alpha-Al2O3, Be_Al, total spin moment of 1 μB in the 0 charge state and 0 μB in the -1 charge state by HISS => mass-weighted structural difference ΔQ = (Σ m_i ΔR_i²)^½ between charge states 0 and -1 1.62 amu^½ Å, max. atomic displacement, 0/-1 0.16 angstrom
rutile (TiO2), Mn_Ti, total spin moment of 4 μB in the -1 charge state and 5 μB in the -2 charge state by HSE06 (remark: depends on the cell's size) => mass-weighted structural difference ΔQ = (Σ m_i ΔR_i²)^½ between charge states -1 and -2 2.79 amu^½ Å, max. atomic displacement, -1/-2 0.18 angstrom
antiferrodistortive SrTiO3, Os_Ti, total spin moment of 2 μB in the +2 charge state and 3 μB in the +1 charge state by HSE06 (remark: depends on the cell's size; may include a distortion of the host itself) => mass-weighted structural difference ΔQ = (Σ m_i ΔR_i²)^½ between charge states +2 and +1 1.54 amu^½ Å, max. atomic displacement, +2/+1 0.07 angstrom
C-type Sc2O3, Al_Sc, Sc site in a shell of 6 O, mean radius 2.12 Å, charge states +1 and 0 with net moments of 1 μB and 0 μB respectively, the +1 state being metastable by HISS => mass-weighted structural difference ΔQ = (Σ m_i ΔR_i²)^½ between charge states +1 and 0 2.22 amu^½ Å, max. atomic displacement, +1/0 0.22 angstrom
monoclinic HfO2 (P21/c), Sc on Hf's site next to a vacancy of O, on the O site with 3 Hf neighbours at a mean 2.08 Å, net spin 1 μB at charge 0 and 0 μB at charge -1, in a metastable form at charge -1 by r2SCAN => mass-weighted structural difference ΔQ = (Σ m_i ΔR_i²)^½ between charge states 0 and -1 2.60 amu^½ Å, max. atomic displacement, 0/-1 0.15 angstrom
low quartz (SiO2), nearest-neighbor H_i–Zr_Si pair, spin-polarized, total moment 1 μB at charge state 0 and 0 μB at charge state -1, not the lowest-energy structure but a metastable one at charge state -1 by HSE06 (remark: one charge is never the lowest (negative U)) => mass-weighted structural difference ΔQ = (Σ m_i ΔR_i²)^½ between charge states 0 and -1 10.29 amu^½ Å, max. atomic displacement, 0/-1 1.36 angstrom
diamond cubic Si (Fd-3m), Se on Si's site next to interstitial Ni, net spin 1 μB at charge +1 and 0 μB at charge 0 by r2SCAN => mass-weighted structural difference ΔQ = (Σ m_i ΔR_i²)^½ between charge states +1 and 0 1.09 amu^½ Å, max. atomic displacement, +1/0 0.10 angstrom
beta-Si3N4, nearest-neighbor Hf_Si–C_Si pair, spin-polarized, total moment 1 μB at charge state +1 and 0 μB at charge state 0, not the lowest-energy structure but a metastable one at charge state 0 by HISS => mass-weighted structural difference ΔQ = (Σ m_i ΔR_i²)^½ between charge states +1 and 0 2.02 amu^½ Å, max. atomic displacement, +1/0 0.20 angstrom
Ge, nearest-neighbor S_Ge–Ga_Ge pair, total spin moment of 1 μB in the 0 charge state and 0 μB in the -1 charge state by HISS (remark: it has rearranged away from the named sites) => mass-weighted structural difference ΔQ = (Σ m_i ΔR_i²)^½ between charge states 0 and -1 5.68 amu^½ Å, max. atomic displacement, 0/-1 0.67 angstrom
Al1 N1, nearest-neighbor V_N–Zn_Al pair, total spin moment of 0 μB in the 0 charge state and 1 μB in the -1 charge state by HISS => mass-weighted structural difference ΔQ = (Σ m_i ΔR_i²)^½ between charge states 0 and -1 1.89 amu^½ Å, max. atomic displacement, 0/-1 0.15 angstrom
β-Ga2O3 (C2/m), F on O's site next to a vacancy of Ga, on the Ga site with 4 O neighbours at a mean 1.84 Å and the O site with 3 Ga neighbours at a mean 1.91 Å, net spin 2 μB at charge 0 and 1 μB at charge -1 by HSE06 => mass-weighted structural difference ΔQ = (Σ m_i ΔR_i²)^½ between charge states 0 and -1 2.60 amu^½ Å, max. atomic displacement, 0/-1 0.23 angstrom
4H-SiC (P63mc), Sc on Si's site next to Sc on Si's site, on the quasi-cubic site of Si and the quasi-cubic site of Si, net spin 1 μB at charge -1 and 0 μB at charge -2 by HISS (remark: the pair isn't bound at some charges) => mass-weighted structural difference ΔQ = (Σ m_i ΔR_i²)^½ between charge states -1 and -2 0.88 amu^½ Å, max. atomic displacement, -1/-2 0.09 angstrom